DFT results

Compound  Symmetry  Case  Method  Remark  Result
VMoMnGe  F-43m, #216  -  DFT (LDA)  not the ground state; doubtful  average volume per atom 12.8 Å³ per atom
BiGaCl6  R-3, #148  -  DFT-r2SCAN  -  Voigt–Reuss–Hill shear modulus 18.81 GPa; E_VRH 46.57 GPa; c11 50.87 GPa; c12 10.14 GPa; c13 22.30 GPa
GaCl3  P-1, #2  at 2 GPa  rev-vdW-DF2  -  theoretical minimum direct band gap 3.434 eV
MgNbFeAl  F-43m, #216  -  N12  doubtful  direction-averaged optical dielectric constant 33.22; directionally averaged long-wavelength refractive index 5.763
Rb3CoH6  Fm-3m, #225  -  AM05  -  Poisson's ratio from the Hill-averaged bulk and shear moduli 0.236; speed of sound (longitudinal, polycrystalline) 3.632 km s⁻¹; polycrystalline transverse sound velocity 2.134 km s⁻¹; elastic Debye temperature θD 282.5 K
MgTiTe2  P6_3/mmc, #194  -  PET-OMat-S (machine-learned potential)  -  incompressibility 59 GPa
Hf2MnCo3  P6_3/mmc, #194  -  DFT-PBEsol  not the ground state  N(E) within ~0.4 eV of EF 1.187 states/eV per atom; spin polarization near EF 1.10 %; maximum spin magnetic moment on a single atom 0.554 μB
GeSeS  P4/mbm  -  mBEEF  -  N(E) within ~0.4 eV of EF 0.067 states/eV per atom
ordered Ta0.375Nb0.625N  P-6m2, #187  P-6m2 order with 19% unlike pairs  DFT-r2SCAN  -  enthalpy of formation -1.37 eV per atom
AgZrNO  P4/mmm, #123  at 2.5 GPa  revTPSS  -  N(E) within ~0.2 eV of EF 0.228 states/eV per atom; average electron speed at the Fermi level 6.319 10⁵ m/s
Sr2In  P-62m, #189  -  LDA (VWN)  -  theoretical VBM–CBM gap 0.00 eV
TaRuCoAl  Pmmm, #47  on the lattice of TaRuCoCu  DFT-PBEsol  -  ⟨dNN⟩ 2.601 Å; Al-site bond length averaged over the 12 nearest neighbours 2.638 Å
Ta3VCo2  Fmm2, #42  +0.5% uniaxial strain along [001]  optB88-vdW  -  N(E) within ~0.2 eV of EF 0.923 states/eV per atom
Ce2HfO6  P-3m1, #164  -3% uniaxial strain along [0001]  LAK  doubtful  electron effective mass 4.52 m_e
Mg2FeH6  Fm-3m, #225  +6.75% shear strain between [110] and [001]  PBE0  -  theoretical minimum direct band gap 4.624 eV
CdSbO2F  P2_1/m, #11  -1% uniaxial strain along [010]  r²SCAN+D3(BJ)  -  harmonic mean of the directional hole effective masses 0.841 m_e; energy relative to the unstrained structure 0.484 meV/atom; applied uniaxial stress (σ > 0 for tension) -1.059 GPa
ZnB2GeN4  I-42m, #121  -  N12  -  theoretical minimum direct band gap 3.603 eV
NiCoSi  P4/nmm, #129  -  DFT-PBEsol  -  average volume per atom 11.2 Å³ per atom
Fe3B  I-42m  -1.5% biaxial strain in the (001) plane  DFT-HSE06  -  N(E) within ~0.4 eV of EF 0.308 states/eV per atom; spin polarization near EF -26.72 %; maximum spin magnetic moment on a single atom 2.816 μB
ordered CdS0.25Te0.75  P-43m, #215  on the lattice of Hg4STe3  DFT-r2SCAN  -  electron effective mass 0.09 m_e
LuI3  P6_3/m, #176  -  SevenNet-0+D3(BJ) (machine-learned potential)  -  average volume per atom 42.5 Å³ per atom
Mg5Zn  Amm2, #38  +3% biaxial strain in the (100) plane, other dimensions held  HISS  -  N(E) within ~0.2 eV of EF 0.316 states/eV per atom; energy relative to the unstrained structure 11.20 meV/atom; average in-plane normal stress (+ tensile, − compressive) 2.566 GPa
C8H10N2Se6  P1  -  rVV10  -  theoretical minimum direct band gap 0.182 eV
VPd6In  P4/mmm, #123  -  RPA@PBEsol  doubtful: it includes the strain energy of another functional's geometry  enthalpy of formation -0.44 eV per atom
Sc3TeS2  P-3m1  at 3 GPa  r²SCAN+rVV10  -  N(E) within ~0.4 eV of EF 0.546 states/eV per atom
NaLaHf2O6  R3, #146  -  optB88-vdW  -  enthalpy of formation -3.61 eV per atom
SnS  Amm2, #38  -  rev-vdW-DF2  -  N(E) within ~0.2 eV of EF 0.052 states/eV per atom
U2CoS5  C2/c, #15  +4.5% biaxial strain in the (001) plane  PBEsol+SOC  -  magnetization M 0.51 μB/atom
Nb2AuC  P6_3/mmc, #194  +3% biaxial strain in the (11-20) plane, other dimensions held  DFT-r2SCAN  -  ⟨dNN⟩ 2.396 Å; shortest Nb–X distance (X in the first shell) 2.194 Å; maximum distance from Nb to its first-shell neighbors 2.223 Å
B2 HfRu  Pm-3m, #221  -1.5% uniaxial strain along [111]  PET-MAD-S 1.6 (machine-learned potential)  -  lowest zone-centre optic mode frequency (negative when imaginary) 155.8 cm^-1
Ni2Cu3  Immm, #71  -  rev-vdW-DF2  -  N(E) within ~0.2 eV of EF 0.979 states/eV per atom; spin polarization near EF -27.99 %; maximum spin magnetic moment on a single atom 0.151 μB
NiGaO3  P6_3/mmc, #194  -  DFT-HSE06  -  maximum spin magnetic moment on a single atom 1.289 μB